| Crystal | Symmetry | Case | Theory | Remark | Result |
|---|---|---|---|---|---|
| (110) Mn3Pt2Ni5 surface | Pmmm | 6.3 Å film | DFT (LDA) | - | electronic DOS in a window of about ±0.2 eV centered on the Fermi energy 1.400 states/eV per atom; spin polarization around the Fermi energy -16.52 %; max. atomic spin moment ms 3.871 Bohr magnetons |
| NbRu3 | - | (0001)-oriented film, about 9 Å thick, with Cu for the outermost Ru | DFT-r2SCAN | - | electronic DOS in a window of about ±0.2 eV centered on the Fermi energy 0.664 states/eV per atom |
| (100) CaY3Zr2N6 surface | C2/m | 14.2 Å film | HSE12s | - | electronic DOS in a window of about ±0.2 eV centered on the Fermi energy 0.106 states/eV per atom |
| MgNbZn2 | P4/mmm | - | DFT-HSE06 | - | electronic DOS in a window of about ±0.2 eV centered on the Fermi energy 0.210 states/eV per atom; average Fermi velocity 7.979 10⁵ m/s |
| (010) La3Au2As4 surface | C2/m | 8.4 Å film | DFT-HSE06 | - | electronic DOS in a window of about ±0.2 eV centered on the Fermi energy 0.224 states/eV per atom |
| NbTi2SnS8 | C2 | two-dimensional (2D) nanosheet, 3 layers | v2-sregTM | - | electronic DOS in a window of about ±0.2 eV centered on the Fermi energy 0.358 states/eV per atom |
| Pt2Ag | - | (11-20)-oriented film, about 12 Å thick ({110} on the underlying cubic axes), with Au for the outermost Ag | DFT-HSE06 | - | electronic DOS in a window of about ±0.2 eV centered on the Fermi energy 0.715 states/eV per atom |
| (10-10) BaPdAg2In4 surface | R-3m | 5.4 Å film | DFT-r2SCAN | - | electronic DOS in a window of about ±0.2 eV centered on the Fermi energy 0.437 states/eV per atom |
| Mg2Pt3Al | Cmmm | (010) surface, 6.2 Å film | DFT-PBEsol | doubtful | electronic DOS in a window of about ±0.2 eV centered on the Fermi energy 0.344 states/eV per atom |
| (11-20) V3Cr4 surface | R3m | 8.1 Å film | HISS | - | electronic DOS in a window of about ±0.2 eV centered on the Fermi energy 0.650 states/eV per atom |
| Ca5PdAu4 | P4/mmm | (110) surface, 10.0 Å film | vdW-DF3-opt1 | - | electronic DOS in a window of about ±0.2 eV centered on the Fermi energy 0.614 states/eV per atom |
| Bi2AsTe | R-3m | - | r²SCAN+SOC | doubtful | electronic DOS in a window of about ±0.2 eV centered on the Fermi energy 0.511 states/eV per atom; average Fermi velocity 7.680 10⁵ m/s |
| Au4AgSn | - | (010)-oriented film, about 13 Å thick (on the ordered crystal's own axes), with Pd for the outermost Au | DFT-HSE06 | - | electronic DOS in a window of about ±0.2 eV centered on the Fermi energy 0.274 states/eV per atom |
| (100) Sc2Ru3In surface | Cmmm | 4.4 Å film | r²SCAN+D3(BJ)-ATM | - | electronic DOS in a window of about ±0.2 eV centered on the Fermi energy 1.315 states/eV per atom |
| In3Ga2PSb4 | Imm2 | - | DFT-r2SCAN | - | electronic DOS in a window of about ±0.2 eV centered on the Fermi energy 0.015 states/eV per atom |
| (110) Nb2WCrC2 surface | P4mm | 6.7 Å film | DFT-HSE06 | - | electronic DOS in a window of about ±0.2 eV centered on the Fermi energy 0.266 states/eV per atom |
| TiMnSb | Pnma | (100) surface, 13.4 Å film | r²SCAN+rVV10 | doubtful | electronic DOS in a window of about ±0.2 eV centered on the Fermi energy 0.489 states/eV per atom; spin polarization around the Fermi energy -52.84 %; max. atomic spin moment ms 3.522 Bohr magnetons |
| HT-TiPtGe | Pnma | (010) surface, 7.7 Å film | MS-PBEl | - | electronic DOS in a window of about ±0.2 eV centered on the Fermi energy 0.753 states/eV per atom |
| (100) BaRhIrSn2 surface | P4/nmm | 6.9 Å film | DFT-PBEsol | - | electronic DOS in a window of about ±0.2 eV centered on the Fermi energy 0.587 states/eV per atom |
| (100) RuNiGeSi surface | P21 | 9.3 Å film | DFT-r2SCAN | - | electronic DOS in a window of about ±0.2 eV centered on the Fermi energy 0.535 states/eV per atom |
| Pd8Au2Te | C2/m | (110) surface, 7.8 Å film | DFT-PBEsol | - | electronic DOS in a window of about ±0.2 eV centered on the Fermi energy 0.951 states/eV per atom |
| CuIn2Sb2 | P21/c | - | r²SCAN+D4+SOC | - | electronic DOS in a window of about ±0.2 eV centered on the Fermi energy 0.338 states/eV per atom |
| (100) Ag5Cu4 surface | Fmm2 | 7.8 Å film | DFT (LDA) | doubtful | electronic DOS in a window of about ±0.2 eV centered on the Fermi energy 0.331 states/eV per atom |
| Au3Cu2 | - | (001)-oriented film, about 13 Å thick ({111} on the underlying tetragonal axes), with Pd for the outermost Au | HISS+SOC | - | electronic DOS in a window of about ±0.2 eV centered on the Fermi energy 0.216 states/eV per atom |